Computed values

1. MgCaRb2Sb2 (space group P-4m2, no. 115), uniaxial strain ∥ [001]: +1%: GGA-PBEsol atomic volume 36 Å3/atom
2. ZnCo2Sc3 (space group P4/mmm, no. 123), ferromagnetic order: GGA-PBEsol formation energy -0.4 eV/atom
3. Ta3NbW2Co2 (space group Pmm2): MS-B86bl (remark: doubtful: it includes the strain energy of another functional's geometry) formation energy -0.1 eV/atom
4. Pd6CoNi2Sn3 (space group C2/m): GGA-PBEsol atomic volume 15 Å3/atom